First-principles data

Cs2ThCl5I (space group I4mm, No. 107) by optB88-vdW (remark: doubtful: it includes the strain energy of another functional's geometry) => formation enthalpy -2.3 eV/atom
TiVGeSi3 (space group C2, No. 5) by GGA-PBEsol => formation enthalpy -0.5 eV/atom
V3Ge2Sn (space group P3m1, No. 156) by r²SCAN (remark: doubtful) => formation enthalpy 0.3 eV/atom
perovskite Ti3AlC by SCAN+rVV10 => formation enthalpy -0.7 eV/atom
NiAu4Cu (space group P4/mmm, No. 123) by r2SCAN+rVV10 => formation enthalpy 0.0 eV/atom
InGa2B2Bi5 (space group R3m, No. 160) by BEEF-vdW => formation enthalpy 0.5 eV/atom
TlInBr2Cl (space group P1, No. 1) by GGA-PBEsol => formation enthalpy -0.9 eV/atom
GaAl2N3 (space group Imm2, No. 44) by optB88-vdW => formation enthalpy -1.4 eV/atom
NaGaSSe (space group I2_12_12_1, No. 24) by OFR2 => formation enthalpy -1.0 eV/atom
CdZnGa6 (space group P4/mmm) by vdW-DF3-opt1 (remark: doubtful: it includes the strain energy of another functional's geometry) => formation enthalpy 0.1 eV/atom
Sr2CaSnTe2Se2 (space group P2/m, No. 10) by rSCAN (remark: doubtful: it includes the strain energy of another functional's geometry) => formation enthalpy -1.6 eV/atom
NbRh2Al3 (space group P4/mmm) by r²SCAN => formation enthalpy -0.9 eV/atom
K2MnCl4Br2 (space group I4/mmm, No. 139) by rSCAN (remark: doubtful: it includes the strain energy of another functional's geometry) => formation enthalpy -1.6 eV/atom
Cd2Ge2BiAs3 (space group C2) by r²SCAN => formation enthalpy -0.1 eV/atom
TiV5Sn2 (space group P-4m2, No. 115) by HSE (remark: doubtful: it includes the strain energy of another functional's geometry) => formation enthalpy -0.1 eV/atom
monoclinic yttria (space group C2/m, No. 12) by LDA (remark: doubtful: it includes the strain energy of another functional's geometry) => formation enthalpy -4.0 eV/atom [observed: Y2O3 (C): formation enthalpy = -1905.3 kJ/mol (298 K)]
VSi5C6 (space group P3m1) by GGA-PBEsol => formation enthalpy -0.1 eV/atom
double perovskite Ba2ScSbO6 by MACE-MPA-0 (machine-learned potential) => formation enthalpy -2.8 eV/atom
SrCoRuGe2 (space group I-4m2, No. 119) by AM05 => formation enthalpy -0.4 eV/atom
MgAs2 (space group I4122) by WC (remark: doubtful: it includes the strain energy of another functional's geometry) => formation enthalpy -0.3 eV/atom
RbPbSbBr5Cl (space group P1) by GGA-PBEsol => formation enthalpy -1.1 eV/atom
OsNi5 (space group Cmmm, No. 65) by LDA (remark: doubtful: it includes the strain energy of another functional's geometry) => formation enthalpy 0.1 eV/atom
W2CrS4Se2 (space group P3m1, No. 156) by rVV10 => formation enthalpy -0.7 eV/atom
ordered Cu2ZrSe1.5S1.5 (space group Cm, No. 8) by r²SCAN => formation enthalpy -1.0 eV/atom
RbTl2TaO4 (space group Cm, No. 8) by GGA-PBEsol => formation enthalpy -1.8 eV/atom
Ti6Ga2C (space group P-62m) by GAM => formation enthalpy -0.4 eV/atom
Ca2CoO3 (space group P-3m1, No. 164) by HSE => formation enthalpy -2.5 eV/atom
NaGeN (space group P63mc) by PET-OMAD-S (machine-learned potential) => formation enthalpy -0.2 eV/atom
TaZrN (space group P4/nmm, No. 129) by LDA => formation enthalpy -1.0 eV/atom
half-Heusler ZrPtSn by HSE (remark: doubtful: it includes the strain energy of another functional's geometry) => formation enthalpy -1.2 eV/atom
SrPtWO6 (space group P312) by RPA@r2SCAN => formation enthalpy -1.9 eV/atom
Zn6Ag2B (space group Fm-3m) by GGA-PBEsol => formation enthalpy 0.2 eV/atom